First-principles data

Formula	Symmetry	Method	Worst-axis ρ_0λ [×10⁻¹⁶ Ω m²]
Y2Ir4GaSi3	P-4m2, No. 115	r²SCAN	22.7
LaRuAl	Pnma, No. 62	r²SCAN	28.8